Within r2SCAN+rVV10, ZrO2:(La,Cl) in the polar Pca2₁ phase, 3.12% cation-site La and 1.56% anion-site Cl (stress-free, one quasi-random Zr31LaO63Cl cell, uniform polarization reversal with the polar and spacer layers swapping roles) (remark: not checked against measurements; the band's highest image may be no saddle; another path to the same state is lower) is found to have an energy barrier to polarisation reversal, ΔEb of 93.9 meV per formula unit.
one F atom replacing one O atom in a-InGaZnO4 (at an O site originally bonded to Ga at 1.91 Å, In at 2.14 Å, In at 2.26 Å, In at 2.33 Å) was studied in HSE (remark: a learned potential made the glass; not checked against measurements; one site in one model), where its Fermi level, counted upwards from the conduction band minimum, at which the ion takes two electrons and parts into a neutral O vacancy and a distant ion (charge +1) equals 1.03 eV.
A Zn atom (bonded to 5 O; to 4 O without the defect; 2.68 Å from the defect) at interstitial H (charge -1; as a hydroxyl; nearest metals Zn at 2.4 Å, Zn at 2.7 Å, Zn at 2.7 Å, In at 2.8 Å and In at 2.9 Å) in amorphous In-Zn-O with In:Zn = 1:3 was studied in LAK on r2SCAN geometries (remark: such values missed their lab check; a learned potential made the glass; it may ionize in a larger cell; metals trap two of the electrons, and in HSE06 such forms are almost never as stable as charge +1; includes a lasting rearrangement of the glass), where its C_Q(⁶⁷Zn) equals 21.2 MHz.
Within rev-vdW-DF2, the reaction AlH3(N(CH3)3)* → AlH3* + N(CH3)3* on Al/Co-terminated CoAl(110) precovered with 3.3 CH2CHCH2 per nm² (0.91 nm² cell) (remark: this method missed its lab check on clean surfaces' barriers; only an estimate, as no saddle converged) is found to have an energy barrier for the surface reaction from the adsorbed initial state of 0.45 eV and an ETS − E(gas-phase reactant) of -2.30 eV.